Calculated properties

Q: What does HSE06 give for HfSnO$_4$ in Cmmm, No. 65 (-2.25% biaxial strain in the (100) plane, other dimensions held)?
A: The calculated band gap is 4.45 eV.